Simulation summary

At the RPBE ΔSCF on r²SCAN+rVV10 geometries level, a C atom (in CH3; bonded to 3 H, and to Rh of the surface) of the adsorbed product of the step SiMe3* → SiMe2* + Me* (earlier: SiMe3(NMe2) dissociates at its bond to NMe2) on bare Rh(111) (coverage 1.01 per nm²) (remark: its lab check passed, but had no case like this; the product may have lower forms) shows a BE(C 1s) relative to the Fermi edge with single-line experimental calibration of 282.92 eV.
At the HSE06 ΔSCF on r²SCAN+rVV10 geometries level, a C atom (in C8H18N2W; bonded to 3 H and C; one of 6 alike) of the adsorbed product of the step O-H* + O-W(NtBu)2(NMe2)* → (O)2W(NtBu)2* + HNMe2 (earlier: W(NtBu)2(NMe2)2 binds at O-H and loses NMe2 as HNMe2) on OH-terminated amorphous InGaZnO4 (6.9 OH nm⁻²) (adsorbed at an areal density of 0.86/nm²) (remark: its lab check passed, but had no case like this; one small patch, and a learned potential made the glass; the surface is metastable, as it has a lower form; the product may have lower forms) shows a BE(C 1s) relative to E_vac of the surface prior to adsorption (single-line experimental calibration) of 289.75 eV.
According to RPBE ΔSCF on r²SCAN+rVV10 geometries, a C atom (in C6O5W; bonded to O and W; C-O 1.18 Å, C-W 1.99 Å; one of 3 alike) of reacted W(CO)6 (split into C6O5W (on Si and Ti) and O (on Si and Ti)) on clean C54-TiSi2(001) slab (adsorbed at an areal density of 0.64/nm²) (remark: its lab check passed, but had no case like this; the thin slab distorts; the surface is metastable, as it has a lower form; other products may be lower) has a BE(C 1s) relative to the Fermi edge with single-line experimental calibration of 285.80 eV.
At the HSE06 ΔSCF on r²SCAN+rVV10 geometries level, a C atom (in a molecule with no bond to the surface; bonded to 2 C; one of 2 alike) of intact adsorbed 3-hexyne on hydroxyl-covered (0001) face of alpha-Al2O3 bearing 15.3 bridged OH groups per square nanometre (adsorbed at an areal density of 0.73/nm²) shows a BE(C 1s) relative to E_vac of the surface prior to adsorption (single-line experimental calibration) of 289.20 eV.
At the PBEsol ΔSCF on r²SCAN+rVV10 geometries level, a C atom (in C2H6N; bonded to 3 H and N; one of 2 alike) of the adsorbed product of the step SiMe3(NMe2) → SiMe3* + NMe2* on bare α-quartz SiO2(0001), closed by siloxane bridges (adsorbed at an areal density of 0.70/nm²) (remark: its lab check passed, but had no case like this; the product may have lower forms) shows a BE(C 1s) relative to E_vac of the surface prior to adsorption (single-line experimental calibration) of 291.04 eV.
According to r²SCAN ΔSCF on r²SCAN+rVV10 geometries, a C atom (in C8H21N2Si; bonded to N and 3 C; C-N 1.48 Å, C-C 1.53 Å) of reacted SiH2(NHtBu)2 (split into C8H21N2Si (on Si) and H (on Si)) on clean (100) surface of silicon with p(2×2) ordering of buckled dimers (adsorbed at an areal density of 0.42/nm²) (remark: its lab check passed, but had no case like this; other products may be lower) has a BE(C 1s) relative to E_vac of the surface prior to adsorption (single-line experimental calibration) of 291.58 eV.
At the r²SCAN ΔSCF on r²SCAN+rVV10 geometries level, a C atom (bonded to H, 2 C and Ru; one of 4 alike) of intact adsorbed Ru(EtCp)2 on bare W(110) slab (adsorbed at an areal density of 0.88/nm²) (remark: its lab check passed, but had no case like this; partly dissociated, with a bond stretched by over 18%; a charge-transfer final state, so the main line may lie higher) shows a BE(C 1s) relative to the Fermi edge with single-line experimental calibration of 284.60 eV.
According to PBEsol ΔSCF on r²SCAN+rVV10 geometries, a C atom (bonded to H and 2 C, and to 2 Mo of the surface) of intact adsorbed Mo(C6H6)2 on bare Mo(110) slab (adsorbed at an areal density of 0.89/nm²) (remark: its lab check passed, but had no case like this; partly dissociated, with a bond stretched by over 18%) has a BE(C 1s) relative to the Fermi edge with single-line experimental calibration of 284.68 eV.
According to r²SCAN ΔSCF on r²SCAN+rVV10 geometries, a C atom (in C5H7O2; bonded to O and 2 C; one of 2 alike) of the adsorbed product of the step Cu(acac)2 → Cu(acac)* + acac* on bare Ir(111) slab (adsorbed at an areal density of 0.98/nm²) (remark: its lab check passed, but had no case like this; the product may have lower forms) has a BE(C 1s) relative to the Fermi edge with single-line experimental calibration of 285.61 eV.
According to r²SCAN ΔSCF on r²SCAN+rVV10 geometries, a C atom (in CO; bonded to O, and to Ru of the surface) of the adsorbed product of the step W(CO)6 → W(CO)5* + CO* on bare Ru(0001) (coverage 0.99 per nm²) (remark: its lab check passed, but had no case like this; the product may have lower forms) has a BE(C 1s) relative to the Fermi edge with single-line experimental calibration of 285.57 eV.
At the PBEsol ΔSCF on r²SCAN+rVV10 geometries level, a C atom (bonded to 3 H and N; C-N 1.47 Å; one of 2 alike) of intact adsorbed Sn(NMe2)4 on bare, unpassivated (110) GaAs (adsorbed at an areal density of 0.74/nm²) (remark: its lab check passed, but had no case like this; partly dissociated, with a bond stretched by over 18%) shows a BE(C 1s) relative to E_vac of the surface prior to adsorption (single-line experimental calibration) of 290.03 eV.
According to PBEsol ΔSCF on r²SCAN+rVV10 geometries, a C atom (bonded to 2 H, N and C) of intact adsorbed HNEtMe on amorphous HfO2 with 6.7 OH per nm² (coverage 0.84 per nm²) (remark: its lab check passed, but had no case like this; one small patch, and a learned potential made the glass) has a BE(C 1s) relative to E_vac of the surface prior to adsorption (single-line experimental calibration) of 290.62 eV.
At the HSE06 ΔSCF on r²SCAN+rVV10 geometries level, a C atom (in a molecule with no bond to the surface; bonded to 3 H and Ga; C-Ga 1.88 Å) of intact adsorbed GaMe3 on bare β-Si3N4(10-10) (coverage 0.76 per nm²) (remark: its lab check passed, but had no case like this; partly dissociated, with a bond stretched by over 18%; at best metastable, as a reacted form is lower; less sure, as electrons probably drifted into a level that the hole pulls down) shows a BE(C 1s) relative to E_vac of the surface prior to adsorption (single-line experimental calibration) of 290.57 eV.
According to HSE06 ΔSCF on r²SCAN+rVV10 geometries, a C atom (bonded to O and W; one of 6 alike) of intact adsorbed W(CO)6 on monoclinic ZrO2(-111) hydroxylated to 4.5 bridged OH groups/nm² (adsorbed at an areal density of 0.75/nm²) (remark: its lab check passed, but had no case like this; less sure, as electrons probably drifted into a level that the hole pulls down) has a BE(C 1s) relative to E_vac of the surface prior to adsorption (single-line experimental calibration) of 293.17 eV.
According to PBEsol ΔSCF on r²SCAN+rVV10 geometries, a C atom (in C4H10Ga; bonded to 2 H, C and Ga; one of 2 alike) of reacted GaEt3 (split into C4H10Ga (on Ge) and C2H5 (on Si)) on Si0.5Ge0.5(100)-p(2×2) (clean, asymmetric-dimer model) (adsorbed at an areal density of 0.82/nm²) (remark: its lab check passed, but had no case like this; one random arrangement of the alloy; other products may be lower) has a BE(C 1s) relative to E_vac of the surface prior to adsorption (single-line experimental calibration) of 288.82 eV.
At the HSE06 ΔSCF on r²SCAN+rVV10 geometries level, a C atom (in C3H9Si; bonded to 3 H and Si; one of 3 alike) of reacted SiMe3Cl (split into C3H9Si (on O) and Cl (on La)) on unfunctionalized (0001) face of hexagonal La2O3 (adsorbed at an areal density of 0.83/nm²) (remark: its lab check passed, but had no case like this; other products may be lower; a little less sure, as it converged slowly) shows a BE(C 1s) relative to E_vac of the surface prior to adsorption (single-line experimental calibration) of 289.04 eV.